{"formula": "AsAuNa2", "sg": "Cmcm", "xc": "r2SCAN", "remark": "doubtful: it includes the strain energy of another functional's geometry", "formation energy [eV atom⁻¹]": -0.60}